{"compound": "platinum disulfide (PtS₂)", "space_group": "P3̄m1, No. 164", "system": "sheet, thickness of 3 layers", "method": "PBE", "ionization energy [eV]": 5.38}
{"compound": "SnHfO₃", "space_group": "R3̄, No. 148", "method": "HSE06@PBE", "calculated band gap [eV]": 3.10}
{"compound": "monoclinic InSe", "space_group": "C2/m", "system": "sheet, 2 layers", "method": "HSE06@PBE", "ionization energy [eV]": 5.84}
{"compound": "Cu", "space_group": "Fm-3m", "system": "neutral N interstitial, 27-atom cell", "method": "PW91", "density of states within about 0.4 eV of the Fermi level [states/eV per atom]": 0.297}
{"compound": "InGaSe₂", "space_group": "P3m1, No. 156", "system": "sheet, thickness of 2 layers", "method": "optB86b-vdW", "calculated smallest direct gap [eV]": 1.087}
{"compound": "Pb2SSe", "space_group": "P4/mmm", "system": "(110) surface, 6.0 Å film", "method": "HSE06@PBE", "electron affinity [eV]": 2.83}
{"compound": "Ni₅Al₃", "space_group": "Cmmm, No. 65", "system": "copper replacing nickel (next to 6 Al and 7 Ni), 20% Cu doping, -2% biaxial strain in the (001) plane ({110} in the parent tetragonal cell)", "method": "PBEsol", "lattice constant a [Å]": 6.449, "lattice constant b [Å]": 7.241, "lattice constant c [Å]": 3.843, "mean distance from the doped site to its 13 nearest neighbours [Å]": 2.560, "change in volume per atom [%]": 1.280}
{"compound": "KC", "space_group": "Immm, No. 71", "system": "(100)-oriented surface, 4.7-Å-thick slab", "method": "PBE+D3", "electron affinity [eV]": 0.70}
{"compound": "Ge₃Si₃N₈", "space_group": "Cc, No. 9", "method": "PBE", "lattice constant a [Å]": 8.023, "lattice constant b [Å]": 14.03, "lattice constant c [Å]": 5.827, "β of the conventional cell [°]": 90.59}
{"compound": "ZnSiCS", "space_group": "R3m, No. 160", "system": "(112̄0)-oriented surface, 9.9-Å-thick slab", "method": "PBEsol", "mean distance to the nearest neighbour [Å]": 1.976, "distance between the film's outermost nuclei [Å]": 9.441, "shortest distance between two atoms [Å]": 1.764}
{"compound": "Sn₂GeSi", "space_group": "R3m, No. 160", "method": "PBE", "shear modulus (Hill average) [GPa]": 32.12, "Young's modulus (Hill average) [GPa]": 79.28, "elastic constant C11 [GPa]": 97.53, "elastic constant C12 [GPa]": 29.55, "elastic constant C13 [GPa]": 22.08, "elastic constant C33 [GPa]": 104.9}
{"compound": "GaAlP₂", "space_group": "P4̄m2, No. 115", "system": "(100)-oriented surface, 9.6-Å-thick slab", "method": "HSE06@PBE", "electron affinity [eV]": 4.36}
{"compound": "SnGe2O6", "space_group": "C2", "method": "rigid-ion Morse (force field)", "shear modulus (Hill average) [GPa]": 13.52, "Young's modulus (Hill average) [GPa]": 27.66, "Poisson's ratio (Hill average)": 0.022, "longitudinal speed of sound in a polycrystal [km/s]": 2.749, "transverse speed of sound in a polycrystal [km/s]": 1.922, "elastic Debye temperature [K]": 236.5}
{"compound": "gamma-silver iodide", "method": "HSE06@PBE", "calculated widest gap near the Fermi level [eV]": 2.463, "calculated gap between filled and empty levels [eV]": 2.463, "experiment": "band gap = 2.8 eV (zincblende)"}
{"compound": "RuSi₂", "space_group": "Fm3̄m, No. 225", "method": "r²SCAN", "volume [Å³/atom]": 14.9}
{"compound": "HfTiNbN₃", "space_group": "Imm2, No. 44", "method": "PBEsol", "lattice constant a [Å]": 3.086, "lattice constant b [Å]": 4.360, "lattice constant c [Å]": 9.324, "density [g/cm³]": 9.564, "mean distance to the nearest neighbour [Å]": 2.157, "shortest distance between two atoms [Å]": 2.119}